DFT results

HSE06 hybrid DFT run on TiZn2ON2 (Cmc2_1), temperature: 300 finished: κ_L along the highest-κ_L direction (BTE, HSE06, 300 K) = 34.06 W m⁻¹ K⁻¹, isotopically pure mean κ_L at 300 K (HSE06, BTE) = 29.98 W m⁻¹ K⁻¹, proportion of heat-carrying phonon scattering due to 4-phonon interactions at 300 K (Peierls-Boltzmann equation, HSE06 hybrid functional) = 5.5 %, phonon mean-free-path at a normalised accumulated thermal conductivity of 0.5 at 300 K (Peierls–Boltzmann equation, HSE06) = 206.0 nm, aa component of the lattice thermal conductivity tensor at 300 K (phonon Boltzmann equation, DFT-HSE06) = 34.06 W m⁻¹ K⁻¹, κ_L along b at 300 K (BTE, HSE06) = 21.64 W m⁻¹ K⁻¹
HSE06 hybrid DFT run on ordered Mg0.5Cd0.5SiAs2 (I-4) finished: κ_L along the highest-κ_L direction (BTE, HSE06, 300 K) = 10.95 W m⁻¹ K⁻¹, HSE06 gain in phonon thermal conductivity at 300 K on removing isotope scattering = 1.83 %
HSE06 hybrid DFT run on Ga2BiP (I-42d) finished: κ_L along the highest-κ_L direction (BTE, HSE06, 300 K) = 12.97 W m⁻¹ K⁻¹
HSE06 hybrid DFT run on beta-Sr2SiO4 (P21/c), temperature: 300 finished: κ_L along the highest-κ_L direction (BTE, HSE06, 300 K) = 2.04 W m⁻¹ K⁻¹, isotopically pure mean κ_L at 300 K (HSE06, BTE) = 1.66 W m⁻¹ K⁻¹, proportion of heat-carrying phonon scattering due to 4-phonon interactions at 300 K (Peierls-Boltzmann equation, HSE06 hybrid functional) = 11.9 %, phonon mean-free-path at a normalised accumulated thermal conductivity of 0.5 at 300 K (Peierls–Boltzmann equation, HSE06) = 12.6 nm, aa component of the lattice thermal conductivity tensor at 300 K (phonon Boltzmann equation, DFT-HSE06) = 1.52 W m⁻¹ K⁻¹, κ_L along b at 300 K (BTE, HSE06) = 2.04 W m⁻¹ K⁻¹
HSE06 hybrid DFT run on HoRbTe4 (P4/nbm) finished: κ_L along the highest-κ_L direction (BTE, HSE06, 300 K) = 1.50 W m⁻¹ K⁻¹, HSE06 gain in phonon thermal conductivity at 300 K on removing isotope scattering = 0.64 %
HSE06 hybrid DFT run on Sn2La2O7 pyrochlore, temperature: 300 finished: κ_L along the highest-κ_L direction (BTE, HSE06, 300 K) = 6.45 W m⁻¹ K⁻¹, isotopically pure mean κ_L at 300 K (HSE06, BTE) = 6.49 W m⁻¹ K⁻¹, proportion of heat-carrying phonon scattering due to 4-phonon interactions at 300 K (Peierls-Boltzmann equation, HSE06 hybrid functional) = 7.0 %, phonon mean-free-path at a normalised accumulated thermal conductivity of 0.5 at 300 K (Peierls–Boltzmann equation, HSE06) = 115.5 nm, aa component of the lattice thermal conductivity tensor at 300 K (phonon Boltzmann equation, DFT-HSE06) = 6.45 W m⁻¹ K⁻¹, κ_L along b at 300 K (BTE, HSE06) = 6.45 W m⁻¹ K⁻¹
HSE06 hybrid DFT run on Ag2CdGeTe4 (I-4), temperature: 300 finished: κ_L along the highest-κ_L direction (BTE, HSE06, 300 K) = 1.30 W m⁻¹ K⁻¹, isotopically pure mean κ_L at 300 K (HSE06, BTE) = 1.26 W m⁻¹ K⁻¹, proportion of heat-carrying phonon scattering due to 4-phonon interactions at 300 K (Peierls-Boltzmann equation, HSE06 hybrid functional) = 23.9 %, phonon mean-free-path at a normalised accumulated thermal conductivity of 0.5 at 300 K (Peierls–Boltzmann equation, HSE06) = 82.3 nm, aa component of the lattice thermal conductivity tensor at 300 K (phonon Boltzmann equation, DFT-HSE06) = 1.23 W m⁻¹ K⁻¹, κ_L along b at 300 K (BTE, HSE06) = 1.23 W m⁻¹ K⁻¹
HSE06 hybrid DFT run on GdCsS4 (P4/nbm), temperature: 300 (remark: without scattering by spins) finished: κ_L along the highest-κ_L direction (BTE, HSE06, 300 K) = 3.28 W m⁻¹ K⁻¹, isotopically pure mean κ_L at 300 K (HSE06, BTE) = 2.64 W m⁻¹ K⁻¹, aa component of the lattice thermal conductivity tensor at 300 K (phonon Boltzmann equation, DFT-HSE06) = 3.28 W m⁻¹ K⁻¹, κ_L along b at 300 K (BTE, HSE06) = 3.28 W m⁻¹ K⁻¹, lattice part of the thermal conductivity parallel to c at 300 K (Boltzmann transport theory, HSE06 hybrid DFT) = 1.30 W m⁻¹ K⁻¹
HSE06 hybrid DFT run on Cd2MgTe3 (Cc) finished: κ_L along the highest-κ_L direction (BTE, HSE06, 300 K) = 4.88 W m⁻¹ K⁻¹
HSE06 hybrid DFT run on MoBiO4 (P-1), temperature: 300 (remark: without scattering by spins) finished: κ_L along the highest-κ_L direction (BTE, HSE06, 300 K) = 2.37 W m⁻¹ K⁻¹, isotopically pure mean κ_L at 300 K (HSE06, BTE) = 2.05 W m⁻¹ K⁻¹, aa component of the lattice thermal conductivity tensor at 300 K (phonon Boltzmann equation, DFT-HSE06) = 2.18 W m⁻¹ K⁻¹, κ_L along b at 300 K (BTE, HSE06) = 1.64 W m⁻¹ K⁻¹, lattice part of the thermal conductivity parallel to c at 300 K (Boltzmann transport theory, HSE06 hybrid DFT) = 2.28 W m⁻¹ K⁻¹
HSE06 hybrid DFT run on Sc2SrO4 (Cmcm), temperature: 300 finished: κ_L along the highest-κ_L direction (BTE, HSE06, 300 K) = 10.72 W m⁻¹ K⁻¹, isotopically pure mean κ_L at 300 K (HSE06, BTE) = 8.31 W m⁻¹ K⁻¹, proportion of heat-carrying phonon scattering due to 4-phonon interactions at 300 K (Peierls-Boltzmann equation, HSE06 hybrid functional) = 6.6 %, phonon mean-free-path at a normalised accumulated thermal conductivity of 0.5 at 300 K (Peierls–Boltzmann equation, HSE06) = 29.0 nm, aa component of the lattice thermal conductivity tensor at 300 K (phonon Boltzmann equation, DFT-HSE06) = 10.72 W m⁻¹ K⁻¹, κ_L along b at 300 K (BTE, HSE06) = 6.65 W m⁻¹ K⁻¹
HSE06 hybrid DFT run on Ag2ZnSnTe4 (I-4) finished: κ_L along the highest-κ_L direction (BTE, HSE06, 300 K) = 1.94 W m⁻¹ K⁻¹
HSE06 hybrid DFT run on BaMg3GeN4 (P-1), temperature: 300 finished: κ_L along the highest-κ_L direction (BTE, HSE06, 300 K) = 5.06 W m⁻¹ K⁻¹, isotopically pure mean κ_L at 300 K (HSE06, BTE) = 4.24 W m⁻¹ K⁻¹, proportion of heat-carrying phonon scattering due to 4-phonon interactions at 300 K (Peierls-Boltzmann equation, HSE06 hybrid functional) = 5.2 %, phonon mean-free-path at a normalised accumulated thermal conductivity of 0.5 at 300 K (Peierls–Boltzmann equation, HSE06) = 76.9 nm, aa component of the lattice thermal conductivity tensor at 300 K (phonon Boltzmann equation, DFT-HSE06) = 3.78 W m⁻¹ K⁻¹, κ_L along b at 300 K (BTE, HSE06) = 4.06 W m⁻¹ K⁻¹
HSE06 hybrid DFT run on chalcopyrite AgAlS2 (I-42d), temperature: 300 finished: κ_L along the highest-κ_L direction (BTE, HSE06, 300 K) = 1.50 W m⁻¹ K⁻¹, isotopically pure mean κ_L at 300 K (HSE06, BTE) = 1.46 W m⁻¹ K⁻¹, proportion of heat-carrying phonon scattering due to 4-phonon interactions at 300 K (Peierls-Boltzmann equation, HSE06 hybrid functional) = 28.8 %, phonon mean-free-path at a normalised accumulated thermal conductivity of 0.5 at 300 K (Peierls–Boltzmann equation, HSE06) = 26.7 nm, aa component of the lattice thermal conductivity tensor at 300 K (phonon Boltzmann equation, DFT-HSE06) = 1.50 W m⁻¹ K⁻¹, κ_L along b at 300 K (BTE, HSE06) = 1.50 W m⁻¹ K⁻¹
HSE06 hybrid DFT run on MgCN2 (R-3m) finished: κ_L along the highest-κ_L direction (BTE, HSE06, 300 K) = 25.84 W m⁻¹ K⁻¹, HSE06 gain in phonon thermal conductivity at 300 K on removing isotope scattering = 3.24 %
HSE06 hybrid DFT run on chalcopyrite AlCuS2 (I-42d), temperature: 300 finished: κ_L along the highest-κ_L direction (BTE, HSE06, 300 K) = 6.15 W m⁻¹ K⁻¹, isotopically pure mean κ_L at 300 K (HSE06, BTE) = 6.09 W m⁻¹ K⁻¹, proportion of heat-carrying phonon scattering due to 4-phonon interactions at 300 K (Peierls-Boltzmann equation, HSE06 hybrid functional) = 14.9 %, phonon mean-free-path at a normalised accumulated thermal conductivity of 0.5 at 300 K (Peierls–Boltzmann equation, HSE06) = 197.3 nm, aa component of the lattice thermal conductivity tensor at 300 K (phonon Boltzmann equation, DFT-HSE06) = 6.02 W m⁻¹ K⁻¹, κ_L along b at 300 K (BTE, HSE06) = 6.02 W m⁻¹ K⁻¹